At the r²SCAN level, CrPd6Sn (space group P4/mmm, No. 123) shows an electronic density of states near the Fermi level (within about 0.4 eV) of 0.892 states/eV per atom, a spin polarization around the Fermi energy of 40.41 % and a largest atomic spin magnetic moment of 3.474 Bohr magnetons. At the LDA level, a neutral Ca-site vacancy in CaNiSb2 (space group P4/nmm, No. 129) (32-atom host supercell) shows an electronic density of states near the Fermi level (within about 0.4 eV) of 0.589 states/eV per atom. At the HSE level, a Si dopant on a Fe site in D019 Fe3Ga (space group P6_3/mmc, No. 194) (substituted fraction x = 1/18) shows an electronic density of states near the Fermi level (within about 0.4 eV) of 0.357 states/eV per atom, a spin polarization around the Fermi energy of -31.43 %, a net spin magnetisation per cell of 47.49 Bohr magnetons and a largest atomic spin magnetic moment of 3.028 Bohr magnetons. According to r²SCAN, RuZn3Cd3 (space group C2/m, No. 12) has an electronic density of states near the Fermi level (within about 0.4 eV) of 0.371 states/eV per atom and an enthalpy of mixing ΔH_mix from the Fm-3m end members RuZn6 and RuCd6 of 75.67 meV per atom. At the HSE level, a Fe dopant on an Al site (next to 6 Al and 6 Nb) in Nb3Al5 (space group P4/mmm, No. 123) (substituted fraction x = 1/20) shows an electronic density of states near the Fermi level (within about 0.4 eV) of 0.315 states/eV per atom, a spin polarization around the Fermi energy of -4.50 % and a largest atomic spin magnetic moment of 3.011 Bohr magnetons. According to GGA-PBEsol, a Ga dopant on a B site in hexagonal VB2 (substituted fraction x = 1/16) has an electronic density of states near the Fermi level (within about 0.4 eV) of 0.405 states/eV per atom. At the r²SCAN level, Au6Cu7 (space group R-3m, No. 166) shows an electronic density of states near the Fermi level (within about 0.4 eV) of 0.295 states/eV per atom. At the r2SCAN+rVV10 level, Ni3Au2CuSn6 (space group P-31m, No. 162) shows an electronic density of states near the Fermi level (within about 0.4 eV) of 0.406 states/eV per atom.